First-principles data

cubic LiTiRhPb intermetallic (F-43m), uniaxial strain ε = +1% along [001]; DFT-PBEsol; lowest optical phonon at the zone centre (negative if imaginary) 163.2 cm⁻¹; mean electronic relative permittivity 22.86; long-wavelength refractive index (mean over directions) 4.782